crystal, system, theory, remark, O–Ga bond length [Å], O–In bond length [Å], distance from surface O to the bonded Zn atom of the adsorbate [Å]
OH-terminated amorphous InGaZnO4 (6.9 OH nm⁻²), "surface O atom (bonded to Ga and In, and to Zn of the adsorbate; 0.3 Å below the adsorbate-free surface's top heavy atom) beside the adsorbed product of the step O-H* + O-ZnEt* → (O)2Zn* + C2H6 (earlier: ZnEt2 binds at O-H and loses Et as C2H6), adsorbate coverage of 0.86 per nm²", r2SCAN+rVV10, "one small patch, and a learned potential made the glass; the surface is metastable, as it has a lower form; the product may have lower forms", 1.99, 2.07, 1.82